HSE06 gives rhodium replacing zinc in wurtzite zinc oxide (charge +1, spin 1, about C3v symmetry, nucleus: Zn with 4 O at 1.94 to 2.01 Å, 2.99 Å from the atom with the most spin, mean of 3 alike) a ⁶⁷Zn quadrupolar coupling constant CQ of 20.7 MHz, an EFG asymmetry parameter η of 0.03, a Voronoi atomic spin population ρ of -0.001 electrons, a Ns↑ − Ns↓ in the atom's PAW sphere of -0.001 electrons, a local p-channel spin population (PAW-sphere projection) of -0.001 electrons and an integrated d spin density inside the atomic PAW sphere of 0.001 electrons.